DFT results

HfNb2Ge2 (P4/mbm) by r2SCAN meta-GGA -> absorption cross section per unit volume of a small sphere in water from 400 to 700 nm 13 μm²/μm³, absorption cross section per unit volume of a small sphere in water from 700 to 1350 nm 4.5 μm²/μm³
Ag3O2(SeO4) (Cmc21, #36) by r2SCAN meta-GGA -> slope of ln(magnetic moment) vs. ln(volume) 0.51, inverse volume compressibility 56.2 GPa
SrLa2ZrO6 (R3, #146) by HSE06 hybrid DFT -> calculated band-gap energy 5.67 eV
C5H2Br2S3 (P21/c, #14) by r2SCAN+rVV10 shifted to the HSE06 gap -> n_∞ 1.97, ε_inf 3.87, optical constant n at 589 nm 2.03, birefringence in the long-wavelength limit 0.240, optical anisotropy Δn (589 nm) 0.283, V-number 20
Ta3C (R-3m, #166) by r2SCAN meta-GGA -> ε_2 at 3 eV excluding the intraband (Drude) term 15, ε_2 at 5 eV excluding the intraband (Drude) term 11
C12H14N2O3S (P-1) by HSE06 hybrid DFT -> calculated band-gap energy 4.20 eV
TiMoGaC (P-3m1, #164) by r2SCAN meta-GGA -> shortest Mo–C distance 2.11 Å, shortest Ti–C distance 2.11 Å, shortest Mo–Ga distance 2.75 Å
FrMnAs (P4/nmm, #129) by r2SCAN+rVV10 -> mean Bader atomic volume of francium 41.5 Å^3, mean Bader atomic volume of manganese 14.8 Å^3, mean Bader atomic volume of arsenic 33.0 Å^3